At the LAK level, monoclinic Cd₄Se₂STe (Cm) (remark: doubtful: it includes the strain energy of another functional's geometry) shows a ΔE_mix vs. Cm Cd₄Se₃Te and Cm Cd₄S₃Te of 4.147 meV atom⁻¹.